Simulation summary

compound  symmetry  theory  calculated band gap [eV]
TiAlTa2C4  P2/m  HSE06 hybrid DFT  0.00
Ba2SrO3  Immm  WC  2.11